{"compound": "a-InGaZnO4 at a low density of 5.24 g/cm³", "system": "Ga atom (bonded to 4 O at 1.80 to 1.92 Å), defect-free quenched configuration #8", "method": "HSE06 on r2SCAN geometries", "remark": "such values missed their lab check; a learned potential made the glass", "⁷¹Ga NMR quadrupolar coupling parameter C_Q [MHz]": -19.4}